Simulation summary

In-Ga-O in the amorphous phase (In:Ga at. ratio 1:1), O atom (bonded to 2 In and 2 Ga at 1.93 to 2.25 Å), defect-free quenched configuration #1
functional: r²SCAN
remark: such values missed their lab check; a learned potential made the glass
¹⁷O quadrupolar coupling constant C_Q: -3.02 MHz
asymmetry parameter η of the electric field gradient tensor: 0.84

gas-phase reaction Pd(CO)3 → Pd(CO)2 + CO
functional: ωB97M-V//PBE0-D3(BJ)
remark: not checked against measurements
ΔH_diss(298 K) of the bond: 62.2 kJ mol⁻¹
free energy change ΔG for the reaction at 298 K, 1 bar: 20 kJ mol⁻¹
free energy change ΔG for the reaction at 500 K, 1 bar: -10 kJ mol⁻¹
free energy change ΔG for the reaction at 700 K, 1 bar: -40 kJ mol⁻¹

diamond cubic Si (Fd-3m), interstitial nitrogen atom, charge state +1
functional: GGA-PBEsol
remark: from a small supercell, whose images affect the defect strongly; rough, as an atom is too loosely held to be harmonic
on-site force constant of N along the softest direction: 2.8 eV/Å²
on-site force constant of N along the intermediate principal axis: 27.3 eV/Å²
on-site force constant of N along the stiffest direction: 27.4 eV/Å²

interstitial oxygen in low-density amorphous InGaZnO4 (5.53 g/cm³), at a site where it rests at charge 0 as a peroxide ion, with O bonded to Zn at 1.89 Å, In at 2.10 Å, and O bonded to Ga at 1.88 Å, Zn at 2.13 Å
functional: DD-PBE0
remark: a learned potential made the glass; not checked against measurements, and a related check on crystals missed; one site in one model; includes a lasting rearrangement of the glass
charge-state transition level (0/2-) under the CBM: 1.33 eV
charge-state transition level (0/2-) referenced to the VBM: 2.18 eV

amorphous 1:2:1 indium-gallium-zinc oxide, Ga atom (bonded to 5 O and 1 H; to 5 O without the defect; 1.86 Å from the defect) at interstitial H (charge -1; as H on metal; nearest metals Zn at 1.7 Å, Ga at 1.9 Å, Ga at 2.5 Å, Ga at 2.8 Å and Zn at 3.1 Å)
functional: r²SCAN
remark: not checked against measurements; a learned potential made the glass; usually not the lowest form at this charge; includes a lasting rearrangement of the glass; without the cell's charged background, about 0.2 eV higher per unit of positive charge; with the core hole its sign may differ
initial-state Ga 1s core-level shift (CLS) from the mean Ga binding energy in the defect-free film: 0.00 eV
initial-state ΔBE(Ga 1s) vs. the same atom without the defect: -0.24 eV

scission of surface-bound IrCl(CO)3 into surface-bound IrCl(CO)2 and CO on Ir(111)
functional: harmonic transition-state theory on rev-vdW-DF2
remark: this method missed its lab check on barriers; it probably has a faster way to split
200 °C forward rate constant, log10(k/s⁻¹): 12.4
300 °C forward rate constant, log10(k/s⁻¹): 12.5
400 °C forward rate constant, log10(k/s⁻¹): 12.5
base-10 logarithm of the per-site reverse rate constant in s⁻¹ at 300 °C and unit coverages: 7.1
log10 γ at 300 °C, γ = reaction probability per gas-surface collision: 0.0

monoclinic HfO2, interstitial phosphorus atom, μ_i = μ_i(pure element) for every species
functional: r2SCAN with HSE06 band edges
remark: a lower state may be missing; not checked against measurements
defect formation energy at mid-gap: 2.83 eV
stable charge state q at midgap E_F: 3 e

W at the Σ9 (114)[1-10] symmetric tilt grain boundary in bcc Mo, substituting for Mo, 4.75 solute atoms per nm²
functional: r2SCAN + Landauer transport
remark: this method missed its lab check on pure metals' clean boundaries; the solute hardly binds there; the solute's site lies off the boundary plane; may not be converged
additional specific resistance due to the solute: 0.027 fΩ m²
areal resistance: 0.918 fΩ m²
mean probability of electron backscattering at the interface: 53.0 %
area-normalized Landauer conductance: 0.5777 ×10¹⁵ S/m²

an isolated pair of neutral Li and Hf atoms, lowest electronic state found, relative to the separate atoms
functional: scalar-relativistic Hartree-Fock
remark: not checked against measurements
pair interaction energy at an interatomic distance of 0.4 Å: 680.4 eV
pair interaction energy at an interatomic distance of 0.45 Å: 489.3 eV
pair interaction energy at an interatomic distance of 0.5 Å: 358.7 eV
pair interaction energy at an interatomic distance of 0.6 Å: 204.4 eV

Pd2Al3 (P-3m1), aluminum self-interstitial, most favourable hollow-site position identified, excluding dumbbell configurations
functional: r2SCAN + dilute-defect thermodynamics with r2SCAN vibrations
remark: not checked against measurements
log10 c_eq (per lattice site) at 400 °C, stoichiometric composition: -4.0
log10 of the equilibrium defect site fraction (per lattice site) at 400 °C, 0.2 at.% Al excess: -3.3
log10 of the equilibrium defect site fraction (per lattice site) at 400 °C, 0.2 at.% Pd excess: -5.0

cubic In2O3, nitrogen substituting for oxygen paired with silicon substituting for indium, charge +3, C1 symmetry, local vibrational mode: the highest of 6, mainly a stretch of O-N
functional: RPBE at r2SCAN's lattice
remark: its lab check passed, but had no case like this
ω_harm: 1062 cm^-1

gas-phase reaction AlBr → Al + Br
functional: PBE0-D3(BJ)
remark: not checked against measurements
Δ_rH(298 K): 432.0 kJ mol⁻¹
ΔS_rxn (298 K, 1 bar): 100 J/(mol K)